Computed values

Q: What does GGA-PBEsol give for cubic Na3AsS4 [I-43m]?
A: The cell volume per atom is 21.4 A^3/atom.

Task: estimate the Stillinger-Weber (force field) result for tetragonal Cd2ZnS3 [I-4m2] (biaxially strained by +3% in the (001) plane).
Answer: cell volume per atom 23.8 A^3/atom

Q: What does PET-OMAD-S (machine-learned potential) give for monoclinic Hf3CN2 [P21/m] (biaxially strained by -1% in the (001) plane)?
A: The cell volume per atom is 11.5 A^3/atom.

Task: estimate the GGA-PBE result for trigonal Na4PNF2 [P3m1] (at 3 GPa).
Answer: cell volume per atom 15.4 A^3/atom

Q: What does GGA-PBEsol give for cubic MgCNi3 [Pm-3m]?
A: The cell volume per atom is 10.8 A^3/atom.

Q: What does r2SCAN meta-GGA give for trigonal Al5BN6 [P3m1] (at 2.5 GPa)?
A: The cell volume per atom is 9.6 A^3/atom.

Q: What does GGA-PBEsol give for Si6O [P-31c]?
A: The cell volume per atom is 13.0 A^3/atom.

Task: estimate the MACE-MPA-0 (machine-learned potential) result for tetragonal SnWO5 [I4mm].
Answer: cell volume per atom 19.4 A^3/atom